Calculated properties

Calculations on HfZrSe4 (space group P-4m2) with PBEsol yield a volume of 23 Å³/atom.
Calculations on BaCaZr2O6 (space group P4/mmm) with PBE yield a volume of 15 Å³/atom.